First-principles data

crystal; symmetry; system; method; result
LaHfZrN3 (lanthanum hafnium zirconium nitride); P2_1/m, monoclinic; -; r²SCAN; "states at Fermi level with spin-orbit coupling 0.33 per eV per atom; cohesive energy with spin-orbit coupling 6.73 eV/atom"
Ag-Zn compound AgZn3; Cmcm, orthorhombic; -; r²SCAN; "absorption of a small sphere in water (400 to 700 nm) 8.4 μm²/μm³; absorption of a small sphere in water (700 to 1350 nm) 4.0 μm²/μm³"
La2PtSi2; C2/m; -; r²SCAN; "states at the Fermi level per eV per atom of its element (La 5d) 0.85; states at the Fermi level per eV per atom of its element (La 4f) 0.086; states at the Fermi level per eV per atom of its element (Pt 5d) 0.24; states at the Fermi level per eV per atom of its element (Si 3p) 0.28"
Ba2NpTaO6 (barium neptunium tantalum oxide); C2/m, monoclinic; -; r²SCAN; distance to the next valence band of its spin 0.05 eV
Hg3S2 (mercury sulfide); Fdd2, orthorhombic; -; r²SCAN+rVV10 shifted to the HSE06 gap; "calculated onset above band gap 0.14 eV; onset of direct absorption at 10 per μm 2.70 eV; direct absorption at 589 nm 0.63 per μm; efficiency of an ideal solar cell 0.5 μm thick by direct absorption 18.2 %"
Sc4ZnS2; Cmcm; -; r²SCAN; "reflectance (450 nm) 38 %; reflectance (550 nm) 45 %; reflectance (633 nm) 49 %; reflectance (650 nm) 49 %"
Hf-Ru-Rh compound Hf2RuRh; Pmma, orthorhombic; -; r²SCAN; mean interband ε2 from 800 to 2500 nm 26
Y-Ir-Au compound Y4Ir3Au; P4/mmm, tetragonal; -; r²SCAN; "width of hyperbolic range 0.00 eV; mean interband ε2 from 800 to 2500 nm 33"
BiCuTeO6; P2/c; -; r²SCAN; volume 14 Å³/atom
Cs3Ca2I7 (cesium calcium iodide); I4/mmm, tetragonal; -; r²SCAN with spin–orbit coupling; "valence spin splitting 0.00 meV; valence spin splitting coefficient α 0.00 eV Å; conduction spin splitting 0.00 meV; conduction spin splitting coefficient α 0.00 eV Å"
AlSbTe3; P21/m; -; r²SCAN+rVV10; "energy above hull 113 meV/atom; cohesive energy 3.02 eV/atom; density 4.98 g/cm³; formation energy with spin-orbit coupling -0.206 eV/atom"
Sc2InSi (scandium indium silicide); Amm2, orthorhombic; -; r²SCAN; "plasma frequency 3.56 eV; rms Fermi velocity 3.91 ×10⁵ m/s; resistivity times mean free path 15.8 ×10⁻¹⁶ Ω m²; lowest plasma frequency 2.35 eV; highest plasma frequency 4.77 eV; resistivity times mean free path along best axis 8.76 ×10⁻¹⁶ Ω m²"
Li2InSbI6; R-3, rhombohedral; 121Sb Mössbauer spectrum; r²SCAN+rVV10; "isomer shift against InSb (Sb) -8.37 mm/s; quadrupole coupling (Sb) -0.46 mm/s; field gradient Vzz (Sb) 1.05 ×10²¹ V/m²; field gradient's asymmetry (Sb) 0.00"
Mo-Ni-Pt compound MoNi3Pt2; C2/m, monoclinic; -; r²SCAN; "magnetisation 0.17 T; spin polarisation at Fermi level -25 %"
C16H13N3O; Pc, monoclinic; -; r²SCAN+rVV10; "field gradient Vzz (O) -12.6 ×10²¹ V/m²; field gradient's asymmetry (O) 0.82; quadrupole coupling size (O) 7.83 MHz; highest NQR line (O) 2.13 MHz"
BaP4Te2; Pnma, orthorhombic; -; r²SCAN+rVV10 shifted to the HSE06 gap; "calculated onset above band gap 0.27 eV; onset of direct absorption at 10 per μm 2.20 eV; direct absorption at 589 nm 3.7 per μm; efficiency of an ideal solar cell 0.5 μm thick by direct absorption 20.7 %"
Rh2Cm2O7; Fd-3m, cubic; -; HSE06; calculated band gap 0.0 eV
CaLuCuSeS2; Cmcm; -; r²SCAN; formation energy -1.8 eV/atom
NdRhGe (neodymium rhodium germanide); Pnma, orthorhombic; -; r²SCAN; "elastic constant (C44) 65.6 GPa; elastic constant (C55) 51.2 GPa; elastic constant (C66) 53.5 GPa"
Tl4MgU3Te8 (thallium magnesium uranium telluride); R-3m, rhombohedral; -; r²SCAN+rVV10; states at the Fermi level 0.20 per eV per atom
ordered Hg0.5Zn0.5NiF4; Cmmm, orthorhombic; -; r²SCAN+U; "hole mass (along b) 3.5 m_e; hole mass (along a) 4.4 m_e; hole mass (along c) 6.6 m_e"
Sr2CrF6 (strontium chromium fluoride); P4_2/mnm, tetragonal; -; r²SCAN+U; "field gradient Vzz (Sr) 6.76 ×10²¹ V/m²; field gradient's asymmetry (Sr) 0.51; quadrupole coupling size (Sr) 49.8 MHz; highest NQR line (Sr) 8.13 MHz; field gradient Vzz (Cr) 10.2 ×10²¹ V/m²; field gradient's asymmetry (Cr) 0.22"
Ag-Au-In compound Ag6AuIn2; C2/m, monoclinic; -; r²SCAN; "states at the Fermi level per eV per atom of its element (Ag 4d) 0.043; states at the Fermi level per eV per atom of its element (Au 5d) 0.068; states at the Fermi level per eV per atom of its element (In 5s) 0.11; states at the Fermi level per eV per atom of its element (In 5p) 0.49"
Co3Ge (cobalt germanide); Pm-3m, cubic; -; r²SCAN; "reflectance (450 nm) 57 %; reflectance (550 nm) 52 %; reflectance (633 nm) 58 %; reflectance (650 nm) 59 %"